Computed values

crystal; case; theory; remark; result
HfO2 glass; one Ar atom; PBE0-D3(BJ) on r2SCAN+rVV10 geometries; "not checked against measurements; a learned potential made the glass"; dissolution energy at the most favourable site (referenced to the free gas, negative for binding, 5-cell median) 1.65 eV
Zr substituting for one Ni atom at a depth of 4.0 Å in Ni/Si-terminated NiSi(111); shortest axis b, longest axis c; rev-vdW-DF2; "this method missed its lab check on pure metals; metastable, as a structure with a displaced host atom lies lower"; Zr_Ni defect formation energy (μ_Zr from solid Zr, μ_Ni from ferromagnetic bulk Ni) 1.90 eV
a single Ru adatom on Ta(110) with Sn in a quarter of its top layer; -; r2SCAN+rVV10; "this method missed its lab check on metal adatoms; the added element's arrangement is assumed"; E_ad, free-atom reference (negative for exothermic adsorption) -6.198 eV
crystalline SiO2 in the α-cristobalite form, (101) face, with 4.9 F atoms/nm²; "etch step (*O)2SiF2 + F(g) → (*O)SiF3 + *O• (F• breaking the Si-O back bond, from the Si side; once the site has reacted with 1 HF), 1.63 nm² supercell"; r2SCAN+rVV10; not checked against measurements; "energy of adsorption before the reaction step (negative if bound) -0.14 eV; ΔE_rxn (separated reactants → product) -0.87 eV; reaction energy from the separated reactants to the product, at the best site found -1.07 eV"